Within r2SCAN+rVV10 on r2SCAN geometries, one impact of a neutral 25 eV F atom on clean Si(100) (p(2×2), buckled dimers) (perpendicular impact, aimed 1.79 Å laterally from a surface Si atom at the very top and 0.84 Å from a deeper Si atom 1.4 Å beneath the top, 0 K slab) (remark: not checked against measurements; not converged with the k-mesh; one trajectory, not a mean) is found to have a residual energy change of the relaxed slab with the F and everything it emitted, at rest, versus the pristine slab and the isolated projectile of -1.71 eV.